Computed values

## 4H-SiC, defect pair of a C vacancy and As substituting for Si (VC–AsSi), 4H polytype, charge 0, spin 1/2, on the hexagonal site of Si and the quasi-cubic site of C, about Cs symmetry, nucleus: C with 4 Si at 1.88 to 1.89 Å, 1.88 Å from the atom with the most spin
HSE06 results
¹³C hyperfine tensor eigenvalue with the smallest absolute value: 28.8 MHz
intermediate-magnitude principal value of the ¹³C hyperfine tensor: 29.4 MHz
¹³C hyperfine tensor eigenvalue with the largest absolute value: 40.8 MHz
core-polarization contribution to the ¹³C isotropic hyperfine coupling constant: -3.26 MHz